[HSE06] Y2P (P4/nmm): lowest optical phonon at the zone centre (negative if imaginary) = 100.0 cm⁻¹
[GW (G₀W₀@PBE)] Al3NiPt (P3m1): density of states within about 0.2 eV of the Fermi level = 0.210 states/eV per atom
[PET-OMat-S (machine-learned potential)] ZrPdGe4 (P2/m): lowest optical phonon at the zone centre (negative if imaginary) = -38.03 cm⁻¹
[r2SCAN-L] CuY2Zn2 (C2/m), on the lattice of La2Zn2Cu: density of states within about 0.2 eV of the Fermi level = 0.780 states/eV per atom
[PBEsol] Ba2BiLi2Sb (Imma), +2% biaxial strain in the (001) plane (remark: doubtful: the gap is so narrow that the bands may be inverted): hole mass (harmonic mean over directions) = 0.142 m_e
[PBEsol] Al2B3N5 (I-4m2): elastic Debye temperature = 1301 K
[PET-OMat-S (machine-learned potential)] strontium zirconium oxide (R-3): elastic constant C44 = 43.41 GPa, Poisson's ratio (Hill average) = 0.317, longitudinal speed of sound in a polycrystal = 5.974 km/s, transverse speed of sound in a polycrystal = 3.093 km/s, elastic Debye temperature = 415.2 K; vs experimental value: SrZrO3 (Pnma): Poisson's ratio = 0.25
[PBEsol] BCu2Pd6 (Fm-3m), +3% biaxial strain in the (001) plane: density of states within about 0.2 eV of the Fermi level = 0.592 states/eV per atom, mean in-plane stress, positive in tension = 3.218 GPa
[r2SCAN] CdGaIrNi (F-43m): calculated band gap = 0.00 eV
[PBEsol] AlN3Sc2 (Cm): mean electron effective mass = 0.56 m_e
[HISS] Fe7Ni2 (P-31m): density of states within about 0.2 eV of the Fermi level = 0.345 states/eV per atom, spin polarisation near the Fermi level = -37.39 %, largest spin moment on one atom = 3.266 μB
[MS0] Ag2CdSe4Si (I-42m): mean electron effective mass = 0.11 m_e
[BLYP] tetramanganese nitride (Pm-3m), +1.6% uniaxial strain along [111] (remark: doubtful): density of states within about 0.2 eV of the Fermi level = 0.960 states/eV per atom, spin polarisation near the Fermi level = 58.21 %, largest spin moment on one atom = 3.198 μB; vs experimental value: unstrained Mn4N (perovskite type, Pm-3m): ordered moment = 0.9 μB (for Mn, Mn(f) site, antiparallel to Mn(e))
[HSE06] ordered PdNiSn0.5Ge0.5 (C2/m): volume = 14.6 Å³/atom
[rev-vdW-DF2] Bi2Fe (I4/mcm), spins 90° spiral: net magnetic moment = 0.00 μB/atom
[PBEsol] VCuCd2 (P4/mmm) (remark: not the ground state): density of states within about 0.2 eV of the Fermi level = 0.818 states/eV per atom, mean Fermi velocity = 2.876 10⁵ m/s, spin polarisation near the Fermi level = -11.65 %, shear modulus (Hill average) = 40.58 GPa, Young's modulus (Hill average) = 106.7 GPa, elastic constant C11 = 127.6 GPa